First-principles data

## Co2NiGe2 (space group R3m), external pressure of 12 GPa
DFT (r2SCAN) results
lowest optical phonon frequency at Γ (imaginary shown as negative): 152.2 1/cm

## Ge3S4Se2 (space group P3m1)
DFT (LDA) results
density of states within about 0.2 eV of the Fermi energy: 0.155 states/eV per atom

## HfAuAl (space group P6_3/mmc), in the unit cell of NbAuAl
DFT (PBEsol) results
remark: without LO-TO splitting
highest optical phonon frequency at Γ: 346 1/cm

## Co3PtAl4 (space group R3)
DFT (PBEsol) results
calculated Eg: 0.0 eV

## Si7C (space group Pmm2), uniaxial [100] strain of -0.8%
LAK results
cell volume per atom: 17 Å³ per atom

## BaSrPBr (space group R3m)
LAK results
cell volume per atom: 35 Å³ per atom

## Sc3AlO6 (space group R-3)
TM results
cell volume per atom: 11 Å³ per atom

## La2PdPt (space group Amm2)
DFT (r2SCAN) results
cell volume per atom: 25 Å³ per atom